formula & symmetry & system & method & remark & result \\
\hline
one K atom on free-standing graphene with a 555-777 divacancy & - & - & HSE06+rVV10 on r2SCAN+rVV10 geometries & the same calculation in r2SCAN+rVV10 missed its lab check & binding energy (at its deepest site, against the free atom, positive if bound) 2.68 eV; energy relative to the free atom (at the transition state for passing through) 9.66 eV; energy relative to an adatom on the pristine sheet (at its deepest site) -1.34 eV; energy relative to an adatom on the pristine sheet (at the transition state for passing through) 11.00 eV \\
SiH$_{4}$* dissociation to SiH$_{3}$* and H* on the Co/Si-terminated CoSi(100) surface at a preadsorbed Cl coverage of 8.5 nm⁻² & - & slab area 1.17 × 10⁻¹⁴ cm² per cell & harmonic transition-state theory on RPBE//rev-vdW-DF2 & the surface itself rearranges & log10 of the backward rate constant in s⁻¹ (300 °C, per site at unit coverages) 8.0; log10 of the reaction probability per collision from the gas (300 °C, if the layer doesn't block it) -18.6 \\
monoclinic hafnia & P2$_{1}$/c & interstitial fluorine atom ($\mathrm{F_{i}}$), most stable configuration on the diffusion path & HSE & not checked against measurements & lowest principal value of the elastic dipole (positive if it expands the crystal) (charge -1, Fermi level at the valence band top) 1.7 eV; middle principal value of the elastic dipole (positive if it expands the crystal) (charge -1, Fermi level at the valence band top) 3.5 eV; highest principal value of the elastic dipole (positive if it expands the crystal) (charge -1, Fermi level at the valence band top) 6.2 eV \\
cubic Ni$_{2}$ZrAl & Fm-3m & cell and coordinates from the r²SCAN meta-GGA & r2SCAN with spin–orbit coupling + Boltzmann transport with a constant relaxation time & the same calculation in r2SCAN missed its lab check on Hall coefficients for a constant mean free path; the lattice has imaginary phonons at 295 K in one or more functionals & ordinary weak-field Hall coefficient at 295 K (negative if electron-like) 0.201 ×10⁻¹⁰ m³/C \\
an isolated pair of neutral P and In atoms & - & lowest electronic state found, relative to the separate atoms & scalar-relativistic CCSD(T) & not checked against measurements & interaction energy (1.2 Å apart) 46.93 eV; interaction energy (1.3 Å apart) 30.95 eV; interaction energy (1.4 Å apart) 20.26 eV; interaction energy (1.5 Å apart) 12.96 eV; interaction energy (1.6 Å apart) 7.949 eV; interaction energy (1.8 Å apart) 2.283 eV \\
Cl/Si(111) & - & reaction GeCl2(g) + Cl* → GeCl3* (insertion in a surface bond) at a surface Si atom, simulation box cross-sectional area: 1.15 nm2 & r2SCAN+rVV10 & its k-points omit Γ, so the gap may be too wide & highest occupied level of the slab (before the step, relative to vacuum) -6.01 eV; lowest unoccupied level of the slab (before the step, relative to vacuum) -4.82 eV \\
bare Cu(111) & - & tetrakis(dimethylamido)hafnium adsorbed on a full inhibitor layer of 3-hexyne (bound by hexyne → C6H9* + ½ H2; 2.7 per nm²), 1.48 nm² cell & transition-state theory on r2SCAN+rVV10 & not checked against measurements; with estimated vibrations & log10 of the rate constant of molecular desorption in s⁻¹ (150 °C) 12.3 \\
orthorhombic nickel monosilicide (NiSi) & Pnma & unsupported (010) film with a thickness of 1.84 nm, made, thickness: 11 atomic layers, top-side adsorbate: ordered N at 3.5 atoms/nm², temperature: 300 K, transport direction: [001] & RPBE on rescaled r2SCAN geometries & not checked against measurements & ballistic conductance per width 7.88 G₀/nm; ballistic conductance per cross-sectional area 0.327 ×10¹⁵ S/m²; ratio to the bulk's ballistic conductance per area 0.668; ratio to the bulk's conductivity (at the same constant relaxation time) 0.416; ratio to the clean film's ballistic conductance (along the same crystal direction) 0.778 \\
NH3 adsorbed on bare TaC(100) & - & coverage 0.78 per nm², intact & r2SCAN+rVV10 & - & net Bader charge on the adsorbate 0.06 e; work function change on adsorption -0.60 eV \\
wurtzite GaN with 41.7% Er on the cation sublattice & - & fully relaxed, single Ga$_{28}$Er$_{20}$N$_{48}$ SQS, single domain & HSE & the same calculation in r2SCAN+rVV10 missed its lab check & piezoelectric constant d33 19.8 pm/V; piezoelectric constant d31 -8.3 pm/V; piezoelectric constant d15 -4.5 pm/V; piezoelectric constant d33,f of a clamped film (along c) 9.72 pm/V \\
TiO$_{2}$ in the rutile structure with Sn occupying 1 of the Ti sites in 8 formula units & - & (101) layer lattice-matched to SnO$_{2}$ by in-plane strain, P1 symmetry & r2SCAN+rVV10 & not checked against measurements; for one orientation of the dopants & share of O in the valence band edge 0.97; share of Ti in the conduction band edge 0.96 \\
polycrystalline bcc Mo interconnect line with a 1 nm nonconducting liner & - & trench twice as deep as wide, 295 K, diffuse walls, grain length three times the conductor's width & PBEsol + a Boltzmann-Landauer line model & not checked against measurements; some of the line model's inputs missed their lab checks; the grain boundaries' resistance may not be converged & resistance per length (12 nm wide trench) 535 Ω/μm \\